DFT results

When a neutral vacant magnesium site (Va$_\text{Mg}$) in Zn$_{3}$MgSe$_{4}$ (P$\bar{4}$3m, #215) (32-atom cell, from the pure elements) is calculated with PET-OMat-S (machine-learned potential), the E$_{form}$ is 4.36 eV.
We ran r2SCAN on a neutral vacant zirconium site (Va$_\text{Zr}$) in ZrSnCl$_{6}$ (R$\bar{3}$, #148) (32-atom cell, from the pure elements) (remark: doubtful: it includes the strain energy of another functional's geometry) and found that its E$_{form}$ is 8.93 eV.
When a neutral vacant nickel site (Va$_\text{Ni}$) (next to 9 Ni and 3 Sn) in SnNi$_{5}$ (R32, #155) (24-atom cell, Ni-rich) is calculated with MACE-MPA-0 (machine-learned potential), the E$_{form}$ is 0.65 eV.
When a neutral cesium self-interstitial (Cs$_\text{i}$) in HgLiCsSe$_{2}$ (C2/m, #12) (30-atom cell, from the pure elements) is calculated with r2SCAN, the E$_{form}$ is 1.68 eV.
When a neutral indium self-interstitial (In$_\text{i}$) in Ga$_{4}$In$_{3}$As$_{7}$ (R3, #146) (28-atom cell, from the pure elements) is calculated with HSE06 (remark: doubtful: it includes the strain energy of another functional's geometry), the E$_{form}$ is 3.39 eV.
When a neutral gallium-on-molybdenum antisite (Ga$_\text{Mo}$) in GaPtMo$_{6}$ (Pm$\bar{3}$, #200) (32-atom cell, from the pure elements) is calculated with PBEsol, the E$_{form}$ is 0.75 eV.
When a neutral vacant nickel site (Va$_\text{Ni}$) in 2H-silver nickelate (P6$_{3}$/mmc, #194) (32-atom cell, from the pure elements) is calculated with r2SCAN+rVV10 (remark: doubtful: it includes the strain energy of another functional's geometry), the E$_{form}$ is 4.50 eV.
When a neutral gallium-on-arsenic antisite (Ga$_\text{As}$) (site 2 of 4) in Ga$_{4}$InNAs$_{4}$ (Cm, #8) (30-atom cell, from the pure elements) is calculated with PBEsol, the E$_{form}$ is 1.30 eV.
We ran HSE06 on a neutral vacant arsenic site (Va$_\text{As}$) (site 1 of 2) in Ga$_{6}$NP$_{3}$As$_{2}$ (Pm, #6) (24-atom cell, from the pure elements) (remark: doubtful: it includes the strain energy of another functional's geometry) and found that its E$_{form}$ is 3.02 eV.
When a neutral Cu vacancy in Cu2ZnGaTe4 (I-42m) (32-atom cell, from the pure elements) is calculated with MACE-MPA-0 (machine-learned potential), the E$_{form}$ is 0.98 eV.
When a neutral vacant antimony site (Va$_\text{Sb}$) (site 1 of 5) in Al$_{4}$In$_{2}$PSb$_{5}$ (P1, #1) (24-atom cell, from the pure elements) is calculated with r2SCAN, the E$_{form}$ is 3.38 eV.
When a neutral vacant manganese site (Va$_\text{Mn}$) (site 2 of 3) in Mn$_{3}$Se$_{4}$Te$_{2}$ (P3m1, #156) (36-atom cell, from the pure elements) is calculated with rVV10, the E$_{form}$ is 2.66 eV.
When a neutral vacant calcium site (Va$_\text{Ca}$) in Ga$_{4}$InZn$_{3}$Ca$_{2}$ (P$\bar{4}$m2, #115) (30-atom cell, from the pure elements) is calculated with PET-OMAD-S (machine-learned potential), the E$_{form}$ is 2.80 eV.
We ran r2SCAN+D3(BJ) on a neutral Sc vacancy (site 1 of 2) in Y2ScInN4 (C2/m) (32-atom cell, from the pure elements) and found that its E$_{form}$ is 9.52 eV.
When a neutral vacant plutonium site (Va$_\text{Pu}$) in plutonium disilicide (P6/mmm, #191) (36-atom cell, Pu-rich) is calculated with PBEsol (remark: not the ground state), the E$_{form}$ is 3.74 eV.
When a neutral vacant silicon site (Va$_\text{Si}$) (3-fold site) in Si$_{6}$C$_{5}$Ge (C222, #21) (48-atom cell, from the pure elements) is calculated with HSE06 (remark: doubtful: the cell isn't fully relaxed), the E$_{form}$ is 1.29 eV.
We ran PBEsol on a neutral vacant arsenic site (Va$_\text{As}$) (site 3 of 8) in Al$_{3}$In$_{5}$As$_{8}$ (Cm, #8) (32-atom cell, from the pure elements) and found that its E$_{form}$ is 2.00 eV.
We ran optB88-vdW on a neutral vacant germanium site (Va$_\text{Ge}$) in InPd$_{5}$Ge (P4/mmm, #123) (28-atom cell, from the pure elements) (remark: doubtful: it includes the strain energy of another functional's geometry) and found that its E$_{form}$ is 2.71 eV.
We ran vdW-DF-cx on a neutral Ge vacancy in Sn4GeSi3 (P1) (32-atom cell, from the pure elements) (remark: doubtful: it includes the strain energy of another functional's geometry) and found that its E$_{form}$ is 0.77 eV.
We ran r2SCAN on a neutral vacant chlorine site (Va$_\text{Cl}$) (3-fold site) in cotunnite-type europium dichloride (24-atom cell, Eu-rich) and found that its E$_{form}$ is 0.50 eV.
When a neutral vacant indium site (Va$_\text{In}$) (site 5 of 6) in In$_{2}$PSb (P3m1, #156) (36-atom cell, from the pure elements) is calculated with r2SCAN, the E$_{form}$ is 1.88 eV.
We ran PBEsol on a neutral Cu vacancy in Tl2Cu2HfSe4 (C2/m) (27-atom cell, from the pure elements) and found that its E$_{form}$ is 0.51 eV.
When a neutral vacant yttrium site (Va$_\text{Y}$) in ScYAsSe (R3m, #160) (52-atom cell, from the pure elements) is calculated with optB86b-vdW (remark: doubtful: it includes the strain energy of another functional's geometry), the E$_{form}$ is 2.79 eV.
We ran r2SCAN on neutral interstitial indium (In(i)) in Cl6InNiRb (No. 149) (27-atom simulation cell, with respect to the elemental phases) and found that its E$_{form}$ is 1.05 eV.